First-principles data

formula, space group, system, theory, remark, result
rutile SnO2, "P42/mnm, No. 136", "Mg interstitial, using elemental reference phases for the atomic chemical potentials", rev-vdW-DF2 with HSE06 band edges, a lower state may be missing; not checked against measurements, ΔH_f (E_F = E_VBM + E_g/2) -3.71 eV; equilibrium charge state for a mid-gap Fermi level 2 e
alpha-Al2O3, "R-3c, No. 167", "pair made of C incorporated on the O sublattice and Hf incorporated on the Al sublattice, defect charge -1, C1 point symmetry", PBEsol at r2SCAN's lattice, -, mean C–Al distance (defect C to 2 Al neighbours) 1.861 Å